DFT (r2SCAN) predicts that trigonal Hf5Hg2B8 (P-3m1) has a density ρ of 12.60 g/cm³, an E_coh of 6.35 eV/atom and an electronic DOS g(EF) of 0.113 per eV per atom.
RPBE predicts that half-Heusler TiFeSb (compare: mixture) has a RPBE equilibrium volume of 18.19 A^3/atom, a RPBE enthalpy of formation ΔHf at 0 K of -0.334 eV/atom and a RPBE max. site moment of 1.43 μ_B.
DFT (r2SCAN) gives rhombohedral CaPoO3 (R-3) a modulus of elasticity in shear of 37 GPa and a modulus of elasticity in tension of 94 GPa.
DFT (r2SCAN) gives cubic PtZnSi (F-43m) an atomic volume of 16.3 A^3/atom.
DFT (r2SCAN) predicts that the (24-1) surface of Mg6Hf9N16 (P2) has a surface energy per unit area of 1.37 J/m².
r²SCAN+rVV10 gives rhombohedral Rb4BP2 (R-3m) a formation enthalpy of -0.39 eV/atom.
RPBE predicts that the (112) tetragonal TaNi2Cu surface (I4/mmm) has a ΔE_H (RPBE) of -0.68 eV, a *OH adsorption energy ΔE from RPBE of -1.25 eV and a RPBE ΔΔE_ads (H − OH) of 0.57 eV.
r²SCAN+rVV10 gives orthorhombic Al7As3P2S3 (Pmc2_1) a formation enthalpy of -0.83 eV/atom.
DFT (r2SCAN) predicts that the (100) rock-salt CdO surface has a surface energy per unit area of 0.77 J/m². As measured, CdO (Fm-3m) has a mean surface energy of 0.5 J/m² (rough surface enthalpy from heat of dissolution of powder, heat of solution calorimetry).
r²SCAN+rVV10 predicts that triclinic NaV2Mo2O8(AsO4) (P-1) has a modulus of elasticity in shear of 32 GPa and a modulus of elasticity in tension of 70 GPa.
RPBE predicts that the (10-11) rhombohedral ordered W1.5Mo1.5Te4 surface (R3) (slab: large) has a ΔE_H (RPBE) of 0.14 eV, a ΔE_Cl (RPBE) of -0.58 eV and a ΔE_H* − ΔE_Cl* (RPBE) of 0.72 eV.
r²SCAN+rVV10 gives perovskite CsCaH3 a net magnetic moment μ of 0.00 Bohr magnetons per atom.
DFT (r2SCAN) predicts that rhombohedral NaTaB3 (R-3m) has a bulk modulus K of 105 GPa.
hybrid DFT (HSE06) gives orthorhombic NaF2 (Pnnm) a computed Eg of 4.44 eV.
DFT (r2SCAN) gives tetragonal Zr4Mo3C2N2 (I4/mmm) a net magnetic moment μ of 0.00 Bohr magnetons per atom.
DFT (r2SCAN) predicts that the (131) monoclinic Li2HfO3 surface (C2/c) has a VBM depth below vacuum of 5.79 eV.
r²SCAN+rVV10 predicts that orthorhombic RbTe3 (Cmcm) has an atomic volume of 37.8 A^3/atom.
DFT (r2SCAN) gives triclinic Gd8Ti4O19 (P-1) an atomic volume of 14.3 A^3/atom.
r²SCAN+U+rVV10 gives trigonal CrOF (P-3) a sliding barrier ΔE_slide of 2.04 meV/Å^2.
r²SCAN+rVV10 gives the (10-1) surface of LaTa2O6 (C2/m) an electron work function of 2.09 eV.
r²SCAN+rVV10 gives the (001) monoclinic K2Sr14Ge3Te9 surface (P2) (remark: may be polar) a surface energy per unit area of 0.63 J/m².
DFT (r2SCAN) predicts that rhombohedral Ti2CH (R-3m) has a computed Eg of 0.00 eV.
r²SCAN, of the electrons alone, at long wavelengths predicts that orthorhombic BaTa2O6 (Cmcm) has a n_max − n_min of 0.159 and an index of refraction (n) of 2.168.
DFT (r2SCAN) gives monoclinic Zr3Tl2B4 (C2/m) a net magnetic moment μ of 0.00 Bohr magnetons per atom.